Simulation summary

PBEsol on rescaled r2SCAN geometries predicts that the bound P–vacancy pair, with the vacancy on the Ti site, in TiAlN2 in I41/amd, #141 (P next to 3 N, one Al atom moved from its own site to a site of Ti) (remark: not checked against measurements; the small cell strains the interstitial, raising its energy; the lone vacancy reconstructs, with one Al atom moved from its own site to a site of Ti) has a binding energy of interstitial P to the vacancy (positive if they attract, without zero-point energy) of 4.57 eV and a binding energy of interstitial P to the vacancy (positive if they attract, with zero-point energy from r2SCAN) of 4.59 eV.

r2SCAN on HSE06 geometries gives Cd_Al in corundum (Al2O3) (charge +1, spin 1, about C3 symmetry, nucleus: O with 4 Al at 1.85 to 2.00 Å, 3.81 Å from the atom with the most spin, mean of 3 alike) (remark: in a test radical the isotropic part was over 25% off the all-electron value) an isotropic ¹⁷O hyperfine coupling a of -4.24 MHz and an axial ¹⁷O hyperfine coupling b (A∥ = a + 2b) of -3.37 MHz.

G0W0@ωB97X-D3(BJ)//ωB97X-D3(BJ) gives gaseous SMe (name: methanethiyl radical) (remark: not checked against measurements) a binding energy of occupied level 1 (counted from the highest, with levels of like energy grouped) of 9.3 eV, a binding energy of occupied level 2 (counted from the highest, with levels of like energy grouped) of 9.8 eV, a binding energy of occupied level 3 (counted from the highest, with levels of like energy grouped) of 10.9 eV, a binding energy of occupied level 4 (counted from the highest, with levels of like energy grouped) of 12.9 eV, a binding energy of occupied level 5 (counted from the highest, with levels of like energy grouped) of 13.3 eV and a binding energy of occupied level 6 (counted from the highest, with levels of like energy grouped) of 15.1 eV.

PBEsol ΔSCF on r2SCAN+rVV10 geometries gives a surface Ru atom (bonded to 9 Ru, and to N of the adsorbate; 0.2 Å above the adsorbate-free surface's top heavy atom) beside intact adsorbed Hf(NEt2)4 on bare Ru(0001) (coverage 0.63 per nm²) (remark: its lab check passed, but had no case like this) a core-level Ru 3d5/2 binding energy (from the Fermi level, calibrated to one measured line) of 279.79 eV and a core-level Ru 3d5/2 binding-energy shift (relative to the substrate's own line) of -0.20 eV.